DFT results

Calculations on cubic lead hafnate with RPBE yield a lowest optical phonon frequency at Γ (imaginary shown as negative) of -106.8 cm^-1.